DFT results

* Ga2AlSbAs2 (Cm): GGA-PBEsol transverse speed of sound in a polycrystal 2.753 km/s, elastic Debye temperature 312.7 K, hole mass (harmonic mean over directions) 0.097 m_e
* Sr$_{2}$Au$_{2}$ZnSi$_{5}$ (Amm2): GGA-PBEsol transverse speed of sound in a polycrystal 2.320 km/s, elastic Debye temperature 288.3 K